First-principles data

| compound | case | functional | d(H_ads–W_surf), shortest [Å] | h(Hf) of the precursor above the uppermost heavy atom of the unperturbed layer [Å] | net Bader charge of the adsorbed molecule [e] |
|---|---|---|---|---|---|
| pristine W(110) | tetrakis(dimethylamido)hafnium adsorbed on a full inhibitor layer of hexafluoroacetylacetone (enol) (bound by Hhfac → C5HO2F6* + ½ H2; 2.0 per nm²), less one molecule per cell,, supercell area of 1.48 nm² | r2SCAN+rVV10 | 2.07 | 1.1 | 0.18 |